Computed values

crystal & case & method & remark & d$_{max}$(Al-C) within the adsorbate [Å] & length of the Al–Cl bond in the adsorbed state [Å] \\
\hline
Al(CH$_{3}$)$_{2}$Cl on the Al/Ni-terminated (110) surface of NiAl at an initial CH$_{3}$ coverage of 7.5 nm⁻² & 0.94 nm² cell & rev-vdW-DF2 & an adsorbed state may be short-lived; the layer has a lower arrangement that the search missed & 1.96 & 2.15 \\